When the N_O-Cuᵢ associate in quartz (silica) (space group P3₂21, trigonal) (charge +1, spin 1/2, about C1 symmetry, nucleus: O with 2 Si at 1.64 to 1.67 Å and 1 Cu at 2.20 Å, 2.2 Å from the atom with the most spin) is calculated with HSE06, the principal ¹⁷O hyperfine value (smallest in size) is -19.7 MHz, the principal ¹⁷O hyperfine value (middle in size) is -19.8 MHz, the principal ¹⁷O hyperfine value (largest in size) is -33.8 MHz and the core-polarization part of the isotropic ¹⁷O hyperfine coupling is 3.07 MHz.